{"compound": "fluorinated wurtzite ZnO(10-10), with 11.9 F per nm²", "system": "reaction Zn(CH3COO)* + F* + CH3COOH(g) → Zn(CH3COO)2* + HF(g) at a top Zn atom (originally bonded to 4 F and 1 O), 1.34 nm² cell", "method": "r2SCAN+rVV10", "remark": "not checked against measurements; the surface is metastable, as it has a lower form", "energy of reaction for ligand uptake [eV]": -0.94}
{"compound": "amorphous Al2O3 with 7.2 F per nm²", "system": "reaction AlI* + F* + HI(g) → AlI2* + HF(g) at a top Al atom (originally bonded to 2 O and 2 F), 1.11 nm² cell", "method": "ωB97M-V//r2SCAN+rVV10", "remark": "not checked against measurements; a state may be metastable; one patch of a glass that a learned potential made; the surface is metastable, as it has a lower form", "energy of reaction for ligand uptake [eV]": 0.47}
{"compound": "chlorinated monoclinic HfO2(-111), with 9.2 Cl per nm²", "system": "reaction Hf(acac)2* + Cl* + Hacac(g) → Hf(acac)3* + HCl(g) at a top Hf atom (originally bonded to 4 O and 3 Cl), 1.31 nm² cell", "method": "r2SCAN+rVV10", "remark": "not checked against measurements; a state may be metastable; crowded by its periodic images; includes the strain of a crowded layer; may include a rearrangement of the surface", "energy of reaction for ligand uptake [eV]": 0.12}
{"compound": "(100) HfF4 surface", "system": "reaction Hf* + F* + H2(g) → HfH* + HF(g) at a top Hf atom (originally bonded to 6 F), 1.52 nm² cell", "method": "HSE06-D3(BJ)//r2SCAN+rVV10", "remark": "not checked against measurements", "energy of reaction for ligand uptake [eV]": 2.08}
{"compound": "fluorinated monoclinic HfO2(-111), with 18.3 F per nm²", "system": "reaction HfBr3* + F* + SiBr4(g) → HfBr4* + SiFBr3(g) at a top Hf atom (originally bonded to already come out onto the surface, 6.3 Å from its site, and has 6 F), in a rebuilt form of the surface, 1.31 nm² cell", "method": "rev-vdW-DF2//r2SCAN+rVV10", "remark": "not checked against measurements; a state may be metastable; the surface has many rebuilt forms, and lower ones may exist; the surface is metastable, as it has a lower form", "energy of reaction for ligand uptake [eV]": 0.04}
{"compound": "α-AlF3(01-12) decorated with a single added AlF3 unit", "system": "reaction Al* + CO(g) → Al(CO)* at the added Al atom (originally bonded to 5 F), 1.92 nm² cell", "method": "rev-vdW-DF2//r2SCAN+rVV10", "remark": "not checked against measurements; a state may be metastable", "energy of reaction for ligand uptake [eV]": -0.01}
{"compound": "beta-ZrF4 (100)", "system": "reaction ZrH* + F* + H2(g) → ZrH2* + HF(g) at a top Zr atom (originally bonded to 6 F), 1.54 nm² cell", "method": "RPBE//r2SCAN+rVV10", "remark": "not checked against measurements", "energy of reaction for ligand uptake [eV]": 1.92}
{"compound": "β-ZrF4(-111)", "system": "reaction Zr(acac)2* + F* + Hacac(g) → Zr(acac)3* + HF(g) at a top Zr atom (originally bonded to 6 F), 1.80 nm² cell", "method": "ωB97M-V//r2SCAN+rVV10", "remark": "not checked against measurements", "energy of reaction for ligand uptake [eV]": -0.09}